Li2MgF4 (Cmmm) was studied in r²SCAN+U, where its atomic volume equals 10 Å³ per atom.
Within DFT (PBE), MgOsGa2 (#136) is found to have an atomic volume of 19 Å³ per atom.